- amorphous InGaZnO₄, O atom (bonded to 2 Ga and 1 Zn; 2.41 Å from the defect) at interstitial H (charge -1; as H on metal; nearest metals Ga at 1.8 Å, In at 2.0 Å, Zn at 2.3 Å, Ga at 2.9 Å and In at 3.2 Å): r2SCAN (remark: not checked against measurements; a learned potential made the glass; usually not the lowest form at this charge; includes a lasting rearrangement of the glass; without the cell's charged background, about 0.2 eV higher per unit of positive charge; with the core hole its sign may differ) ΔEB(O 1s, initial state) with respect to the pristine-film O average -0.05 eV, initial-state ΔBE(O 1s) vs. the same atom without the defect -0.33 eV